Simulation summary

At the mBEEF level, a neutral vacant Te site (Va_Te) (site 4 of 6) in monoclinic In₆GaTe₆Se in Cm, no. 8 (supercell size: 42 atoms, reference: pure elements) (remark: doubtful: it includes the strain energy of another functional's geometry) shows a ΔEf of 1.00 eV.